Within LDA, Pb3F5I (Cmc21) (+2.4% shear strain between [010] and [100]) is found to have a calculated band gap of 2.90 eV.
Within SCAN, SnSi6Ge7 (R3) (-1.6% biaxial strain in the (0001) plane) is found to have a calculated band gap of 0.68 eV.
MgCd2CoO4 (Cm) (uniaxial strain ∥ [001]: -4.5%, transverse dimensions constant) was studied in PBEsol, where its calculated band gap equals 0.00 eV.
Hf2TiSe4Te2 (P3m1) (+2.4% biaxial strain parallel to (0001)) was studied in LDA, where its calculated band gap equals 0.00 eV.
WMoS2Te2 (P3m1) (-3% biaxial strain parallel to (0001)) was studied in SCAN, where its calculated band gap equals 0.00 eV.
Within LDA, WMoAgAl5 (P4/mmm) (+3.6% biaxial strain parallel to (100)) is found to have a calculated band gap of 0.00 eV.
AlGaB2N4 (Amm2) (+2% uniaxial strain along [001]) was studied in GW (G0W0 from PBEsol), where its calculated band gap equals 4.24 eV.
β-quartz silica (strained +0.75% in shear between [1-100] and [11-20]) was studied in PBE+D3(BJ), where its calculated band gap equals 5.64 eV. Experiment gives unstrained SiO2 (phase not stated) a band gap of 9.0 eV (300 K).